Relaxed structures from a DFT study of As on Si's site next to C on O's site in SiO2 (P3221)

They can include metastable forms and reference structures, such as a clean host or a free molecule. Learned potentials proposed many of the starting structures, and made any amorphous part.

A periodic cell (AsCO95Si47, charge -3), relaxed in HSE06:
144
Lattice="-12.2981 4.2602 0 -2.4596 -12.7805 0 7.3788 4.2602 10.8321" pbc="T T T"
Si -8.6 -6.32 0.028
Si -6.022 -1.989 0.045
Si -1.182 -1.946 0.056
Si -8.551 2.298 0.089
O -4.701 -10.481 0.462
O -2.131 -5.847 0.526
O -9.476 -1.685 0.598
O -7.149 -6.137 0.689
O -12.091 -6.037 0.65
O -4.587 -1.793 0.722
O -11.967 2.353 0.685
O -7.117 2.623 0.744
Si -1.332 0.959 0.799
O -2.256 -11.24 0.897
O -9.643 -6.861 1.126
O -4.614 -6.661 1.117
O -11.953 -2.283 1.121
O -4.701 1.71 1.065
O -7.059 -2.517 1.17
O -2.114 -2.605 1.251
O -9.506 1.743 1.256
Si -1.182 -6.509 1.704
Si -11.084 -6.546 1.795
Si -6.051 -6.531 1.807
Si -8.527 -2.249 1.769
Si -6.075 2.028 1.822
Si -3.548 -2.25 1.875
Si -10.99 1.933 1.87
O -1.672 -7.916 2.091
O -9.107 -3.621 2.364
O -1.605 0.568 2.361
O -11.625 -7.902 2.451
O -6.481 -7.914 2.511
O -4.125 -3.599 2.546
O -11.452 0.542 2.529
O -6.637 0.667 2.472
O -10.911 -5.411 2.912
O -6.024 -5.371 2.924
O -1.156 -5.396 2.909
O -8.431 -1.17 2.965
O 1.347 -1.199 3.017
O -3.491 -1.094 3.008
O -5.883 3.104 3.001
As -2.82 -9.074 3.451
Si -10.012 -4.252 3.547
Si -5.037 -4.322 3.647
Si -0.214 -4.312 3.593
Si -7.493 -0.048 3.632
Si -2.485 0.058 3.581
Si -7.432 -8.525 3.664
Si -10.019 4.217 3.66
O -10.897 -3.099 4.216
O -1.111 -3.124 4.22
O -3.645 -7.62 4.305
O -8.398 -7.386 4.259
O -3.379 1.198 4.293
O -1.303 -9.004 4.429
O -5.98 -3.241 4.382
O -8.431 0.997 4.4
O 1.427 0.973 4.477
O -0.63 2.331 4.61
O -8.947 3.525 4.648
O -4.102 -5.04 4.727
O -9.018 -4.864 4.655
O -6.481 -0.701 4.699
O -1.591 -0.611 4.745
O 0.645 -4.927 4.811
O -4.087 3.636 4.853
Si 0.975 2.347 5.287
Si -3.626 -6.458 5.368
Si 1.248 -6.29 5.403
Si -8.578 -6.231 5.382
Si -1.125 -2 5.37
Si -8.514 2.223 5.444
Si -6.068 -2.056 5.46
Si -3.574 2.246 5.504
O 0.332 -1.814 6.02
O -9.598 -1.687 6.021
O 2.568 2.584 6.029
O -2.196 -6.145 6.06
O -7.141 -5.948 6.061
O -7.09 2.544 6.103
O -4.642 -1.823 6.162
O -2.127 -2.461 6.549
O -4.715 1.642 6.486
O -2.368 2.554 6.496
O -7.215 6.095 6.452
O -4.67 -6.788 6.574
O 0.284 -6.828 6.572
O 2.768 -2.457 6.624
O -7.156 -2.445 6.574
O 0.341 1.975 6.811
Si 3.606 2.102 7.113
Si -1.168 -6.574 7.213
Si -6.112 -6.477 7.185
Si -8.63 -2.227 7.197
Si 1.3 -2.224 7.232
Si -6.084 1.995 7.232
Si -3.553 -2.272 7.259
Si -1.132 2.058 7.396
O 3.099 -7.858 7.769
O 3.192 0.67 7.783
O -4.252 4.966 7.826
O -3.954 -3.691 7.908
O 0.794 -3.595 7.906
O -6.657 0.629 7.856
O -1.686 -7.902 7.954
O -1.546 0.603 7.999
O -5.961 -5.351 8.329
O -1.089 -5.373 8.305
O 3.749 -5.363 8.357
O -3.48 -1.129 8.396
O 1.318 -1.072 8.356
O -5.952 3.103 8.395
O 3.824 3.112 8.365
O -1.099 3.124 8.627
Si 2.231 -8.468 9.04
Si -5.009 -4.251 8.997
Si -0.19 -4.242 9.005
Si -7.589 0.008 9.019
Si 2.295 0.068 8.961
Si -5.102 4.323 9.031
Si -2.568 0.012 9.083
Si -0.115 4.273 9.147
O 1.135 -7.283 9.424
O -5.888 -3.012 9.486
O -1.15 -3.103 9.627
O 3.81 -3.095 9.672
O -3.508 1.174 9.681
O 1.393 1.193 9.684
O -6.048 5.426 9.707
O -1.022 5.447 9.774
O -6.635 -0.638 10.129
O 3.225 -0.591 10.098
O -4.036 3.729 10.088
O 0.684 -4.843 10.219
O -4.21 -4.879 10.252
O -1.72 -0.64 10.293
O 0.853 3.69 10.302
C 5.678 3.935 10.454
Si 1.19 -6.304 10.701
Si -6.123 -2.026 10.75
Si 3.791 -1.928 10.794
Si -3.567 2.36 10.788

A periodic cell (AsCO95Si47, charge -2, net moment 1 μB), relaxed in HSE06:
144
Lattice="-12.2981 4.2602 0 -2.4596 -12.7805 0 7.3788 4.2602 10.8321" pbc="T T T"
Si -13.559 -6.29 0.002
Si -11.093 -1.97 0.021
Si -6.078 -2.001 0
O -4.619 -10.15 0.131
Si -1.18 -1.865 0.104
Si -8.564 2.247 0.066
O -7.185 -5.987 0.632
O -12.129 -6.01 0.708
O -2.22 -6.031 0.673
O -4.651 -1.815 0.698
O -9.636 -1.732 0.677
O -11.968 2.418 0.727
O -7.095 2.511 0.665
O -2.24 -11.217 1.071
O -9.646 -6.77 1.084
O -4.719 -6.729 1.059
O -7.154 -2.508 1.09
As -1.491 1.097 1.081
O -4.592 1.85 1.069
O -2.152 -2.621 1.201
O -12.082 -2.544 1.154
O -9.516 1.717 1.25
Si -1.243 -6.596 1.837
Si -11.071 -6.521 1.8
Si -6.141 -6.503 1.755
Si -3.593 -2.295 1.828
Si -8.576 -2.233 1.785
Si -6.024 2.016 1.771
Si -10.982 1.96 1.889
O -1.776 -7.961 2.447
O -6.665 -7.871 2.4
O -6.51 0.617 2.422
O -11.538 -7.908 2.459
O -4.134 -3.682 2.461
O 0.8 -3.686 2.526
O -9.089 -3.602 2.452
O -1.292 0.073 2.636
O -6.04 -5.4 2.929
O -8.408 -1.115 2.934
O -10.911 -5.413 2.961
O -1.119 -5.441 2.97
O -3.562 -1.181 2.999
O -5.983 3.1 2.967
O -3.723 -9.796 3.06
O 1.43 -1.199 3.063
Si -2.781 -8.689 3.558
Si -7.509 -8.531 3.596
Si -9.992 -4.267 3.609
Si -5.08 -4.296 3.601
Si -0.2 -4.301 3.625
Si -7.44 -0.004 3.586
Si -2.517 -0.111 3.651
Si -9.964 4.249 3.658
O -3.575 -7.396 4.226
O -6.012 -3.148 4.238
O -3.422 1.129 4.182
O -8.455 -7.418 4.283
O -10.94 -3.159 4.283
O -1.12 -3.15 4.281
O -8.364 1.128 4.257
O 1.461 1.123 4.363
O -9.009 -4.893 4.723
O -6.511 -0.647 4.741
O -4.087 3.635 4.724
O -1.702 -9.13 4.753
O -4.184 -4.919 4.782
O 0.721 -4.916 4.794
O -8.96 3.632 4.764
O -1.853 -0.71 5.001
Si -3.532 2.252 5.334
Si -8.524 -6.267 5.411
Si -3.625 -6.314 5.38
Si 1.278 -6.281 5.425
Si -6.05 -2.042 5.407
Si -8.476 2.248 5.411
Si 1.307 2.321 5.435
Si -1.176 -2.07 5.48
O -2.168 -6.038 6.016
O 0.305 -1.768 6.036
O -9.547 -1.73 5.996
O -7.068 -6.046 6.058
O -4.599 -1.875 6.089
O -7.049 2.487 6.098
O -2.14 2.521 6.088
O 2.744 2.624 6.129
O -7.104 -2.51 6.529
O 2.769 -2.51 6.53
O -4.579 1.789 6.502
O -4.604 -6.771 6.591
O 0.284 -6.75 6.598
O 0.325 1.791 6.616
O -7.095 6.086 6.564
O -2.109 -2.622 6.677
Si -6.052 -6.502 7.229
Si -1.18 -6.478 7.206
Si -8.552 -2.21 7.178
Si 1.329 -2.231 7.188
Si -1.133 2.037 7.237
Si -5.99 2.055 7.234
Si -3.574 -2.296 7.265
Si 3.778 2.118 7.263
O -1.699 -7.825 7.911
O 3.161 -7.786 7.86
O 0.771 -3.581 7.856
O -1.658 0.67 7.914
O 3.265 0.708 7.863
O -4.094 4.936 7.95
O -4.04 -3.662 7.964
O -6.459 0.693 7.954
O 3.878 -5.263 8.228
O -5.991 -5.344 8.344
O -1.169 -5.281 8.291
O -3.531 -1.093 8.345
O 1.425 -1.091 8.322
O -5.968 3.229 8.346
O -1.072 3.155 8.402
O 3.915 3.175 8.459
Si -0.269 -4.133 8.958
Si -7.504 0.051 9.013
Si -2.654 0.073 9.026
Si 2.338 0.052 8.997
Si 2.252 -8.333 9.123
Si -5.064 -4.249 9.057
Si -0.145 4.291 9.058
Si -5.106 4.383 9.082
O 1.099 -7.192 9.422
O -1.194 -2.947 9.542
O 3.844 -3.052 9.604
O -5.964 -3.044 9.592
O -3.605 1.225 9.634
O 1.372 1.159 9.654
O -1.103 5.394 9.733
O -6.008 5.576 9.676
O 0.55 -4.712 10.203
O -6.672 -0.63 10.206
O 3.258 -0.58 10.158
O -1.784 -0.521 10.25
O 0.806 3.656 10.197
O -4.221 -4.909 10.267
O -4.247 3.691 10.268
Si 1.211 -6.119 10.639
C 5.655 4.046 10.574
Si 3.735 -1.979 10.801
Si -1.255 -1.937 10.802

A periodic cell (AsCO95Si47, charge -1), relaxed in HSE06:
144
Lattice="-12.2981 4.2602 0 -2.4596 -12.7805 0 7.3788 4.2602 10.8321" pbc="T T T"
Si -6.221 -10.484 0.047
Si -3.649 -6.237 0.002
Si -6.102 -1.982 0.017
Si -8.543 -6.276 0.06
As -13.434 -7.294 0.436
C -2.385 -10.281 0.491
O -11.853 -6.323 0.648
O -7.024 -6.086 0.574
O -2.174 -6.033 0.619
O -9.533 -1.82 0.636
O -4.64 -1.743 0.632
O -7.133 2.561 0.633
O -12.063 2.429 0.74
O -5.047 -9.925 0.952
O -2.215 -2.631 1.046
O -4.802 1.575 1.044
O -12.006 -2.517 1.115
O -9.562 1.834 1.07
O -4.603 -6.77 1.192
O -7.082 -2.458 1.207
O -9.374 -6.75 1.35
Si -3.699 -10.469 1.672
Si -6.069 -6.514 1.808
Si -1.153 -6.517 1.772
Si -8.558 -2.284 1.828
Si -3.595 -2.23 1.758
Si -10.959 2.012 1.828
Si -6.166 1.976 1.777
Si -10.9 -6.611 1.884
O -1.554 0.803 2.268
O -6.766 0.639 2.433
O -1.629 -7.858 2.499
O -6.607 -7.832 2.55
O -9.058 -3.666 2.474
O -4.147 -3.536 2.507
O -11.363 0.592 2.477
O -11.285 -7.986 2.657
O -3.367 -1.042 2.812
O -6.017 -5.324 2.9
O -1.041 -5.345 2.882
O -5.958 3.082 2.927
O -3.595 -9.584 3.045
O -10.937 -5.421 2.993
O -8.547 -1.173 2.997
O 1.47 -1.162 3.015
Si -2.434 0.118 3.435
Si -7.542 -8.555 3.642
Si -2.59 -8.491 3.62
Si -9.99 -4.3 3.632
Si -0.08 -4.264 3.577
Si -5.099 -4.213 3.609
Si -7.626 -0.012 3.623
Si -9.891 4.215 3.71
O -3.519 -7.32 4.216
O -0.98 -3.074 4.179
O -3.435 1.146 4.18
O -8.534 -7.488 4.331
O -10.907 -3.165 4.313
O -6.053 -3.108 4.284
O -8.566 1.096 4.305
O 1.467 1.137 4.276
O -1.473 -0.533 4.564
O -6.633 -0.603 4.745
O -1.668 -9.135 4.785
O -9.033 -4.937 4.765
O -4.168 -4.855 4.757
O 0.776 -4.923 4.772
O -4.185 3.563 4.811
O -9.07 3.568 4.947
Si -1.073 -1.911 5.291
Si -8.553 -6.316 5.437
Si 1.306 -6.282 5.446
Si -3.606 -6.227 5.377
Si -6.099 -1.963 5.419
Si -3.634 2.171 5.407
Si 1.315 2.264 5.418
Si -8.589 2.146 5.529
O -7.07 -6.103 6.02
O -2.138 -6.004 5.993
O -4.637 -1.685 6.022
O 0.333 -1.703 6.047
O -9.545 -1.766 6.095
O -2.221 2.433 6.13
O 2.741 2.527 6.122
O -7.137 2.257 6.2
O -2.152 -2.361 6.391
O -4.581 -6.78 6.531
O -4.66 1.575 6.514
O 0.281 1.74 6.541
O 0.294 -6.734 6.621
O -7.08 -2.432 6.6
O -7.092 6.053 6.636
O 2.687 -2.627 6.658
Si -3.578 -2.225 7.115
Si -6.035 -6.543 7.174
Si -1.192 -6.505 7.194
Si -1.153 1.957 7.235
Si -8.527 -2.224 7.265
Si 1.247 -2.248 7.259
Si -6.043 1.837 7.312
Si 3.754 2.057 7.283
O -4.016 -3.686 7.635
O -1.696 -7.892 7.838
O -8.999 -3.629 7.89
O 0.617 -3.576 7.903
O -1.601 0.573 7.921
O -4.049 4.86 7.851
O 3.245 0.689 7.962
O -6.479 0.536 8.166
O -5.947 -5.38 8.273
O -1.232 -5.369 8.333
O -3.468 -1.185 8.337
O -5.898 3.078 8.333
O 3.783 -5.35 8.401
O 1.378 -1.106 8.388
O -1.066 3.093 8.375
O 3.832 3.211 8.407
Si -4.959 -4.226 8.837
Si -0.327 -4.238 9.027
Si -2.585 -0.05 9.044
Si -4.991 4.224 8.99
Si -0.15 4.25 9.005
Si 2.374 -8.485 9.066
Si 2.283 0.031 9.076
Si 4.67 -4.268 9.198
O -5.785 -3.016 9.45
O 3.743 -2.981 9.572
O -3.533 1.112 9.631
O -5.929 5.364 9.623
O 1.537 -7.301 9.746
O -1.247 -3.107 9.703
O 1.307 1.148 9.699
O -1.094 5.37 9.653
O -4.039 -4.889 9.993
O 0.549 -4.915 10.177
O -4.073 3.614 10.163
O 5.74 3.574 10.178
O 0.781 3.652 10.176
O -1.706 -0.632 10.268
O 3.182 -0.564 10.274
O 5.203 -4.81 10.612
Si -1.164 6.55 10.748
Si -3.602 2.216 10.804
Si 6.228 2.184 10.809

A periodic cell (AsCO95Si47, charge +3, net moment 2 μB), relaxed in HSE06:
144
Lattice="-12.2981 4.2602 0 -2.4596 -12.7805 0 7.3788 4.2602 10.8321" pbc="T T T"
Si -6.112 -10.561 0.015
Si -1.1 -2.056 0.035
Si -6.082 -2.016 0.001
Si -10.941 -1.905 0.012
Si -3.559 -6.258 0.07
C -12.793 -5.024 0.068
Si -8.532 2.165 0.083
O -12.154 -5.958 0.559
O -9.486 -1.671 0.64
O -4.638 -1.706 0.647
O -4.639 -10.347 0.656
O -7.106 -6.026 0.658
O -2.145 -5.899 0.743
O -11.952 2.512 0.655
O -7.092 2.483 0.685
O -2.362 -11.531 0.964
O -9.66 -6.64 1.022
O -2.197 -2.346 1.134
O -4.624 -6.754 1.16
O -7.068 -2.512 1.175
O -11.959 -2.359 1.178
O -9.547 1.685 1.229
O -4.637 1.74 1.18
Si -3.685 -10.929 1.815
Si -6.084 -6.522 1.8
Si -10.997 -6.42 1.827
Si -8.517 -2.231 1.807
Si -3.673 -2.228 1.818
Si -6.081 1.98 1.846
Si -1.11 -6.44 1.854
Si -10.985 1.997 1.879
O -6.592 -7.92 2.418
O -1.57 -7.902 2.367
O -11.61 -7.775 2.375
O -4.126 -3.661 2.389
O -9.085 -3.61 2.418
O 0.681 -3.584 2.513
O -6.598 0.601 2.474
O -1.799 0.563 2.544
O -3.254 -9.789 2.829
O -11.015 -5.257 2.904
O -6.018 -5.402 2.954
O -8.464 -1.151 3
O -3.647 -1.178 3.036
O 1.395 -1.087 2.965
O -6.015 3.115 2.98
O -1.082 -5.416 3.087
Si -2.481 -8.557 3.534
Si -7.542 -8.504 3.581
Si -5.043 -4.282 3.573
Si -10.016 -4.168 3.602
Si -7.538 -0.004 3.636
Si -9.965 4.309 3.61
Si -0.208 -4.219 3.709
Si -2.75 -0.031 3.714
O -3.5 -7.463 4.131
O -8.503 -7.34 4.152
O -5.936 -3.127 4.253
O -1.197 -3.115 4.328
O -10.903 -3.009 4.265
O -8.471 1.141 4.269
O -3.663 1.16 4.287
O 1.427 1.165 4.311
O -1.567 -9.104 4.737
O -4.102 -4.949 4.702
O -8.953 3.676 4.684
O -9.137 -4.875 4.75
O -6.613 -0.629 4.802
O -4.165 3.699 4.775
O 0.763 -4.787 4.861
O -1.845 -0.641 4.896
Si -3.597 -6.353 5.302
Si -8.576 -6.261 5.344
Si -6.07 -2.013 5.398
Si -8.535 2.288 5.398
Si -3.636 2.319 5.412
Si 1.289 -6.184 5.453
Si -1.267 -2.015 5.506
Si 1.351 2.308 5.45
O -2.18 -6.107 6.019
O -7.109 -6.018 5.98
O -2.141 2.544 5.961
O 0.199 -1.757 6.103
O -9.555 -1.662 6.118
O -4.658 -1.733 6.117
O -7.091 2.489 6.086
O 2.787 2.557 6.139
O -4.646 -6.865 6.434
O -7.089 -2.547 6.547
O 2.711 -2.413 6.536
O -7.067 5.974 6.529
O 0.31 -6.743 6.606
O 0.307 1.845 6.58
O -4.585 1.868 6.637
O -2.244 -2.548 6.695
Si -6.1 -6.644 7.053
Si -1.172 -6.526 7.204
Si -8.519 -2.225 7.185
Si 1.26 -2.243 7.213
Si 3.8 1.935 7.223
Si -6.059 2.052 7.228
Si -1.172 2.075 7.162
Si -3.675 -2.16 7.301
O 3.239 0.568 7.832
O -1.715 0.703 7.805
O -4.214 4.82 7.757
O -1.657 -7.892 7.896
O 3.246 -7.863 7.862
O 0.809 -3.649 7.864
O -6.498 0.623 7.876
O -4.355 -3.433 8.092
O -5.957 -5.547 8.286
O -1.147 -5.358 8.323
O -1.15 3.188 8.33
O 3.982 -5.451 8.436
O 1.33 -1.147 8.392
O -3.58 -1.03 8.434
O -6.058 3.112 8.446
O 3.995 2.976 8.472
Si 2.313 -8.529 8.98
Si -4.983 -4.541 8.987
Si -0.16 -4.273 8.991
Si -7.419 0.003 8.996
Si 2.316 -0.043 9.012
Si -2.569 0.093 9.01
Si -5.074 4.253 8.998
Si -0.167 4.256 9.016
O -1.077 -3.137 9.674
O 1.435 1.106 9.704
O -3.522 1.169 9.744
O -5.979 5.43 9.66
O -1.095 5.408 9.679
O 1.397 -7.496 9.75
O 4.071 -3.27 9.908
O -6.302 -0.907 10.03
O 0.774 -4.967 10.118
O 3.301 -0.725 10.093
O -1.589 -0.573 10.098
O -4.087 3.708 10.144
O 6 3.737 10.116
As -7.283 -3.478 10.156
O 0.738 3.597 10.168
O -4.2 -4.942 10.285
Si -1.138 -1.96 10.767

A periodic cell (AsCO95Si47, charge +4, net moment 1 μB), relaxed in HSE06:
144
Lattice="-12.2981 4.2602 0 -2.4596 -12.7805 0 7.3788 4.2602 10.8321" pbc="T T T"
Si -10.953 -1.945 0.013
Si -8.498 2.207 0.022
Si -3.569 -6.254 0.107
C -12.818 -5.081 0.093
Si -1.282 -2.114 0.09
O -4.691 -10.206 0.632
O -7.116 -6.07 0.642
O -12.181 -6.025 0.584
O -9.499 -1.697 0.635
O -4.634 -1.704 0.667
O -12.099 2.721 0.71
O -2.162 -5.873 0.79
O -7.133 2.502 0.752
O -2.486 -11.512 0.999
O -9.667 -6.658 1.015
O -9.664 1.776 1.039
O -4.663 1.79 1.131
O -4.638 -6.736 1.201
O -7.066 -2.496 1.168
O -11.975 -2.391 1.177
O -2.252 -2.448 1.26
Si -3.821 -10.86 1.806
Si -6.116 -6.546 1.812
Si -10.997 -6.431 1.829
Si -8.518 -2.239 1.802
Si -1.117 -6.46 1.868
Si -3.762 -2.26 1.893
Si -10.982 2.036 1.885
Si -6.078 1.976 1.867
O -6.608 -7.953 2.427
O -1.594 -7.922 2.369
O -11.587 -7.8 2.388
O -4.242 -3.689 2.421
O -9.068 -3.622 2.418
O 0.629 -3.558 2.38
O -2.023 0.615 2.419
O -6.571 0.574 2.466
O -3.305 -9.807 2.864
O -11.006 -5.267 2.906
O -6.109 -5.437 2.985
O -8.47 -1.143 2.983
O 1.423 -1.076 2.969
O -6.01 3.08 3.027
O -1.036 -5.437 3.107
O -3.702 -1.217 3.112
Si -2.501 -8.574 3.537
Si -7.543 -8.525 3.611
Si -5.14 -4.321 3.613
Si -10.001 -4.18 3.6
Si -7.523 -0.018 3.63
Si -9.924 4.318 3.648
Si -0.15 -4.225 3.667
Si -2.799 -0.018 3.693
O -3.524 -7.474 4.111
O -8.506 -7.363 4.181
O -8.454 1.149 4.238
O -6.006 -3.16 4.313
O -1.088 -3.085 4.288
O -10.882 -3.019 4.267
O 1.452 1.168 4.321
O -3.699 1.127 4.359
O -1.586 -9.112 4.743
O -4.168 -4.981 4.721
O -1.699 -0.568 4.731
O -8.937 3.658 4.719
O -9.122 -4.883 4.75
O 0.909 -4.76 4.756
O -6.616 -0.637 4.809
O -4.163 3.689 4.81
Si -3.616 -6.379 5.284
Si -8.571 -6.265 5.353
Si 1.357 -6.161 5.425
Si -6.051 -2.003 5.425
Si -1.116 -1.912 5.395
Si -8.497 2.26 5.407
Si -3.638 2.311 5.458
Si 1.354 2.31 5.462
O -2.201 -6.111 5.995
O -7.097 -6.02 5.984
O -4.586 -1.715 6.046
O 0.355 -1.659 5.984
O -2.131 2.541 5.97
O -9.497 -1.723 6.137
O -7.046 2.449 6.079
O 2.791 2.569 6.149
O -4.632 -6.922 6.439
O 0.324 -6.638 6.57
O -7.004 -2.491 6.647
O 2.774 -2.455 6.564
O -2.083 -2.372 6.606
O 0.317 1.829 6.589
O -7.053 5.999 6.557
O -4.559 1.877 6.711
Si -6.09 -6.66 7.038
Si -1.162 -6.499 7.163
Si -8.465 -2.227 7.245
Si 1.301 -2.213 7.173
Si -3.54 -2.108 7.183
Si 3.806 1.958 7.236
Si -1.159 2.074 7.169
Si -6.054 2.029 7.263
O -4.038 -3.552 7.813
O 0.726 -3.598 7.772
O -1.718 0.712 7.818
O -4.234 4.869 7.817
O -1.589 -7.885 7.863
O -6.498 0.614 7.928
O 3.268 0.59 7.863
O -8.944 -3.619 7.95
O -5.814 -5.514 8.233
O -1.215 -5.321 8.281
O -1.117 3.211 8.317
O -3.549 -1.078 8.41
O 1.355 -1.137 8.37
O 3.953 -5.444 8.49
O 3.993 3.018 8.478
O -6.085 3.123 8.456
Si -4.552 -4.707 8.673
Si -0.213 -4.22 8.924
Si 2.302 -8.483 8.985
Si -7.422 -0.014 9.049
Si 2.329 -0.038 9.021
Si -2.576 0.079 9.01
Si -5.08 4.228 9.025
Si -0.108 4.268 8.977
O -1.134 -3.099 9.621
O -1.022 5.477 9.601
O 1.397 -7.422 9.719
O -3.554 1.14 9.734
O 1.445 1.118 9.703
O -5.975 5.398 9.746
O 4.088 -3.273 9.966
O 0.722 -4.908 10.051
O -6.317 -0.952 10.054
O 3.295 -0.727 10.113
O -1.601 -0.555 10.121
O -4.087 -4.879 10.159
O 0.761 3.621 10.161
O -4.085 3.682 10.154
O 5.876 3.698 10.229
As -7.137 -4.084 10.6
Si 1.232 -6.217 10.803
Si -1.156 -1.959 10.758
Si 1.3 2.256 10.829

A periodic cell (AsCO95Si47, charge +2, net moment 1 μB), relaxed in HSE06:
144
Lattice="-12.2981 4.2602 0 -2.4596 -12.7805 0 7.3788 4.2602 10.8321" pbc="T T T"
Si -6.07 -10.594 0.047
Si -3.552 -6.259 0.046
C -12.797 -4.998 0.017
Si -10.926 -1.908 0.005
Si -8.562 2.186 0.079
O -12.147 -5.914 0.525
O -9.475 -1.677 0.643
O -4.631 -1.705 0.644
O -11.935 2.451 0.645
O -4.616 -10.396 0.723
O -7.102 -6.003 0.667
O -2.137 -5.914 0.717
O -7.106 2.482 0.682
O -2.273 -11.553 0.971
O -9.663 -6.634 0.99
O -4.618 -6.759 1.133
O -2.179 -2.341 1.105
O -7.056 -2.524 1.167
O -11.953 -2.348 1.172
O -4.641 1.743 1.188
O -9.532 1.645 1.253
Si -3.584 -10.979 1.82
Si -6.068 -6.515 1.791
Si -11.004 -6.412 1.788
Si -1.108 -6.437 1.841
Si -8.501 -2.236 1.804
Si -3.641 -2.218 1.799
Si -6.09 1.992 1.837
Si -10.978 1.979 1.873
O -11.617 -7.76 2.347
O -6.586 -7.909 2.402
O -1.564 -7.893 2.37
O -9.07 -3.616 2.416
O -4.1 -3.646 2.385
O -6.588 0.615 2.49
O 0.683 -3.581 2.554
O -1.68 0.524 2.601
O -3.21 -9.807 2.838
O -5.98 -5.399 2.945
O -11.007 -5.258 2.874
O -8.442 -1.158 2.996
O -3.612 -1.159 3.01
O 1.402 -1.093 2.953
O -6.017 3.137 2.967
O -1.107 -5.402 3.062
Si -2.465 -8.561 3.539
Si -7.53 -8.494 3.571
Si -5.009 -4.277 3.568
Si -10.015 -4.176 3.587
Si -7.522 -0.01 3.642
Si -9.961 4.311 3.58
Si -0.238 -4.216 3.716
Si -2.702 -0.041 3.719
O -3.483 -7.475 4.157
O -8.47 -7.325 4.161
O -10.928 -3.02 4.224
O -5.917 -3.135 4.25
O -1.239 -3.131 4.35
O -8.465 1.123 4.283
O -3.611 1.173 4.254
O 1.438 1.156 4.309
O -8.928 3.677 4.638
O -1.536 -9.102 4.736
O -9.144 -4.877 4.743
O -4.063 -4.949 4.685
O -4.139 3.7 4.746
O -6.596 -0.643 4.802
O 0.708 -4.81 4.872
O -1.891 -0.678 4.955
Si -3.588 -6.349 5.321
Si -8.552 -6.246 5.356
Si 1.267 -6.208 5.426
Si -6.075 -2.035 5.41
Si -8.532 2.298 5.379
Si -3.606 2.325 5.384
Si 1.367 2.303 5.444
Si -1.33 -2.063 5.558
O -2.165 -6.107 6.032
O -7.098 -5.984 5.999
O -9.565 -1.666 6.037
O -2.121 2.557 5.957
O -7.091 2.5 6.076
O 2.805 2.548 6.127
O -4.683 -1.774 6.162
O 0.141 -1.807 6.152
O -4.648 -6.829 6.445
O -7.128 -2.571 6.524
O 2.694 -2.374 6.507
O -7.052 5.978 6.529
O 0.313 -6.789 6.587
O 0.319 1.846 6.574
O -4.573 1.866 6.591
O -2.303 -2.619 6.737
Si -6.087 -6.579 7.106
Si -8.561 -2.221 7.143
Si -1.155 -6.539 7.211
Si 1.257 -2.249 7.221
Si 3.815 1.943 7.224
Si -6.037 2.059 7.199
Si -1.159 2.08 7.16
Si -3.735 -2.231 7.374
O -4.197 4.838 7.742
O 3.153 -7.838 7.798
O 3.247 0.567 7.818
O -1.712 0.708 7.792
O -1.658 -7.897 7.905
O 0.877 -3.663 7.896
O -6.468 0.634 7.852
O -4.446 -3.421 8.212
O -5.989 -5.527 8.339
O -1.074 -5.381 8.332
O 3.923 -5.355 8.311
O -1.138 3.181 8.335
O 1.333 -1.139 8.388
O -3.578 -1.031 8.435
O -6.023 3.109 8.419
O 3.987 2.978 8.47
Si -7.435 0.019 8.935
Si 2.345 -8.545 8.99
Si -0.095 -4.302 9.014
Si 2.325 -0.035 9
Si -2.558 0.08 8.995
Si -5.047 4.258 8.979
Si -0.171 4.264 9.029
Si -5.245 -4.402 9.201
O -1.016 -3.164 9.69
O 1.446 1.114 9.693
O -5.981 5.39 9.659
O -1.101 5.4 9.694
O 1.422 -7.53 9.79
O -3.498 1.152 9.754
O 4.074 -3.256 9.867
O -6.31 -0.9 9.982
O 0.841 -4.991 10.14
As -7.298 -3.272 10.065
O 3.306 -0.718 10.084
O -1.555 -0.589 10.06
O -4.056 3.695 10.117
O 6.024 3.691 10.052
O 0.74 3.598 10.175
O -4.257 -4.948 10.332
Si -1.119 -1.968 10.754
Si 1.308 2.247 10.829
Si 6.301 2.216 10.828
